DFT results

low-density amorphous structure of InGaZnO4 at 4.75 grams per cubic centimetre, Ga atom (bonded to 5 O at 1.90 to 2.17 Å), sample 5, generated by quenching, no defect introduced by LAK on r2SCAN geometries (remark: such values missed their lab check; a learned potential made the glass) → quadrupole coupling C_Q of ⁷¹Ga -15.8 MHz